Calculated properties

With GGA-PBEsol, we obtain for monoclinic Sn2S5 (C2/m) a hole mass (harmonic mean over directions) of 0.532 m_e, a shear modulus (Hill average) of 11.92 GPa, a Young's modulus (Hill average) of 29.46 GPa, a Poisson's ratio (Hill average) of 0.236 and a longitudinal speed of sound in a polycrystal of 3.018 km/s.